First-principles data

compound, symmetry, functional, remark, highest zone-center phonon frequency [cm⁻¹]
RhPtPd₂Ga₂, Pmc2₁, PET-MAD-S 1.6 (machine-learned potential), without LO-TO splitting, 236
Ta₄Nb₅, I4/mmm, GGA-PBEsol, without LO-TO splitting, 188
Zr2N2Te, P63/mmc, PET-OMAD-S (machine-learned potential), without LO-TO splitting, 569
Cd2HgZn2Se5, R3m, Stillinger-Weber (force field), without LO-TO splitting, 318
Sr2Pt4Si3, I-4m2, GGA-PBEsol, without LO-TO splitting, 403
Pd₃AuZn₄, P4/mmm, PET-OMat-S (machine-learned potential), without LO-TO splitting, 196
Ir₄Pt₅, I4/mmm, GGA-PBEsol, without LO-TO splitting, 188
Cu7GaAl4, P-1, PET-OMat-S (machine-learned potential), without LO-TO splitting, 340
Pt₄Cu₅Al, P1̄, MACE-MPA-0 (machine-learned potential), without LO-TO splitting, 290
YPd₂ZnGa₂, P3̄m1, GGA-PBEsol, without LO-TO splitting, 216
Li₂PbGeS₃Se, Cm, SevenNet-0 (machine-learned potential), without LO-TO splitting, 346
VGeO₄, I4₁md, CHGNet 0.3.0 (machine-learned potential), without LO-TO splitting, 704